First-principles data

Formula	Symmetry	System	Theory	Remark	Result
interstitial F in a non-crystalline In-Ga-Zn mixed oxide (In:Ga:Zn = 5:1:3 by moles of metal)	-	at a site where it rests at charge -1 as a fluoride ion, with F bonded to Ga at 1.99 Å, In at 2.21 Å, Fermi level at the conduction band minimum, against ½F2	HISS	a learned potential made the glass; not checked against measurements; one site in one model	E_f (q = -1) -3.55 eV
SiI on the Si-terminated IrSi(011) surface (axes b < a < c)	-	-	r2SCAN+rVV10//rev-vdW-DF2	the same calculation in rev-vdW-DF2 missed its lab check; an adsorbate has partly split; some starts fell apart, so it may be short-lived	ΔE_f (vs. SiH4(g), HI(g), H2(g)) -2.02 eV
BNB adsorbed on Mo(321)	-	-	RPBE//rev-vdW-DF2	the same calculation in rev-vdW-DF2 missed its lab check	ΔE_f (vs. BH3(g), NH3(g), H2(g)) -2.61 eV
one N atom replacing one O atom in a-InGaZnO4	-	at an O site originally bonded to Ga at 1.90 Å, Zn at 2.13 Å, In at 2.18 Å, In at 2.25 Å, Fermi level at the conduction band minimum, against ½N2 and ½O2	HISS	a learned potential made the glass; not checked against measurements, and a related check on crystals missed; one site in one model	E_f (q = +1) 6.55 eV; E_f (q = -1) 3.65 eV
IrO(CH2CHCHCH2) adsorbed on Ir(211)	-	-	rev-vdW-DF2	this method missed its lab check	formation energy w.r.t. Ir(s) + CH4(g) + H2O(g) + H2(g) 2.38 eV
an O vacancy near the interface of amorphous Al2O3 on amorphous InGaZn4O7	-	3.9 Å into the amorphous Al2O3 from interface 2, at a site bonded to 4 Al, Fermi level at the VBM of amorphous InGaZn4O7, against O2 molecules	HISS	one site in one model; not checked against measurements	E_f (q = +1) 2.59 eV; E_f (q = 0) 6.86 eV
near-interface Si vacancy in Si4O5N2/Si(001)	-	5.0 Å into the Si from interface 2, at a site bonded to 4 Si, Fermi level at the VBM of Si, against Si	HISS	one site in one model; the defect moves or rebonds away from this site; not checked against measurements	E_f (q = -1) 3.95 eV
SiHN(CH3)2* on NiSi(010) (Ni/Si termination, cell with b < a < c)	-	-	optB88-vdW//rev-vdW-DF2	the same calculation in rev-vdW-DF2 missed its lab check	E_form using CH4, NH3, SiH4 and H2 gases as references -0.27 eV
substitutional Cl on the O site in amorphous In-Ga-O (In:Ga = 1:1)	-	at an O site originally bonded to Ga at 2.02 Å, In at 2.09 Å, In at 2.17 Å, In at 2.33 Å, Fermi level at the conduction band minimum, against ½Cl2 and ½O2	DD-PBE0	a learned potential made the glass; not checked against measurements; one site in one model	E_f (q = +1) 2.87 eV
interstitial chlorine in amorphous gallium zinc oxide (Ga:Zn = 5:1)	-	at a site where it rests at charge -1 as a chloride ion, with Cl bonded to Ga at 2.34 Å, Ga at 2.42 Å, Fermi level at the conduction band minimum, against ½Cl2	HISS	a learned potential made the glass; not checked against measurements; one site in one model	E_f (q = -1) -1.56 eV
CH2CH2CH2CHCHCH ring adsorbed on Rh(111)	-	-	RPBE//rev-vdW-DF2	the same calculation in rev-vdW-DF2 missed its lab check	formation energy relative to CH4(g) and H2(g) 6.22 eV
interstitial molecular N2 in amorphous In-Ga-Zn-O with In:Ga:Zn of 2:2:1	-	mean over sites beside voids, Fermi level at the conduction band minimum, against N2 gas	HISS	a learned potential made the glass; not checked against measurements; without dispersion	E_f (q = 0) 1.08 eV
BCl/Co(0001)	-	-	optB88-vdW//rev-vdW-DF2	the same calculation in rev-vdW-DF2 missed its lab check	ΔE_f (vs. BH3(g), HCl(g), H2(g)) -2.11 eV
interstitial F in amorphous In2O3	-	at a site where it rests at charge -1 as a fluoride ion, with F bonded to In at 2.20 Å, In at 2.31 Å, Fermi level at the conduction band minimum, against ½F2	DD-PBE0	a learned potential made the glass; not checked against measurements; one site in one model	E_f (q = -1) -3.10 eV
one added water molecule (whole or as two hydroxyls) in amorphous In-Ga-Zn oxide (In:Ga:Zn = 1:1:2)	-	at a site beside a void where it rests at charge 0 as two hydroxyls, with O bonded to Ga at 1.91 Å, In at 2.13 Å, and O bonded to Zn at 1.98 Å, In at 2.21 Å, Fermi level at the conduction band minimum, against water vapour	hybrid DFT (HSE06)	a learned potential made the glass; not checked against measurements, and a related check on crystals missed; without dispersion; one site in one model; includes a lasting rearrangement of the glass	E_f (q = 0) -1.07 eV
O-site N dopant in amorphous InGaZnO (In/Ga/Zn = 2/1/3)	-	at an O site originally bonded to Zn at 1.85 Å, Zn at 2.10 Å, In at 2.15 Å, Fermi level at the conduction band minimum, against ½N2 and ½O2	DD-PBE0	a learned potential made the glass; not checked against measurements, and a related check on crystals missed; a single hole may be bound too weakly; one site in one model	E_f (q = 0) 4.60 eV
interstitial H near the interface of Al2O3 on Al0.25Ga0.75N(0001)	-	1.2 Å into the amorphous Al2O3 from interface 1, the Ga face, (0001), of Al0.25Ga0.75N against Al2O3, bonded to 1 O at charge +1, bonded to 1 Al at charge -1, Fermi level at the VBM of Al0.25Ga0.75N, against H2 molecules	DFT (r2SCAN)	one site in one model; the H stays a proton, with its electrons on the stack's own atoms; not checked against measurements	E_f (q = 0) 1.56 eV
O-site Cl dopant in amorphous InGaZnO (In/Ga/Zn = 3/1/1)	-	at an O site originally bonded to Ga at 1.83 Å, In at 2.07 Å, In at 2.20 Å, Fermi level at the conduction band minimum, against ½Cl2 and ½O2	hybrid DFT (HSE06)	a learned potential made the glass; not checked against measurements; one site in one model; includes a lasting rearrangement of the glass	E_f (q = -1) 3.49 eV
WC	P-6m2	neutral C vacancy, rich limits set by the pure elements or spontaneous vacancies, ignoring other compounds	PBEsol on r2SCAN geometries	not checked against measurements	formation energy under W-rich conditions 2.16 eV; formation energy under C-rich conditions 2.66 eV
CH3C(O)CHC(O)CHO adsorbed on Cu(111)	-	-	rev-vdW-DF2	this method missed its lab check	ΔE_f (vs. CH4(g), H2O(g), H2(g)) 6.81 eV
Ti(CH3)Cl adsorbed on Si-terminated C54-TiSi2(111)	-	-	optB88-vdW//rev-vdW-DF2	the same calculation in rev-vdW-DF2 missed its lab check	formation energy w.r.t. Ti(s) + CH4(g) + HCl(g) + H2(g) -1.81 eV
CH3N(C)CH2CH(CH2)O/Ni(111)	-	-	RPBE//rev-vdW-DF2	the same calculation in rev-vdW-DF2 missed its lab check	E_form using CH4, NH3, H2O and H2 gases as references 7.71 eV
interstitial O in a non-crystalline In-Ga-Zn mixed oxide (In:Ga:Zn = 3:2:1 by moles of metal)	-	at a site where it rests at charge 0 as a peroxide ion, with O bonded to In at 2.12 Å, In at 2.18 Å, and O bonded to In at 2.19 Å, In at 2.25 Å, Fermi level at the conduction band minimum, against ½O2	DD-PBE0	a learned potential made the glass; not checked against measurements, and a related check on crystals missed; a single hole may be bound too weakly; one site in one model; includes a lasting rearrangement of the glass	E_f (q = -1) 0.03 eV
Ru(CH3NC(CH3)NCH2)* on Ru(0001)	-	-	r2SCAN+rVV10//rev-vdW-DF2	the same calculation in rev-vdW-DF2 missed its lab check	formation energy w.r.t. Ru(s) + CH4(g) + NH3(g) + H2(g) 4.72 eV